First-principles data

- Ba3OsRu2Rh3P6 in F222: r²SCAN average distance from Os to its 4 nearest neighbors 2.323 Å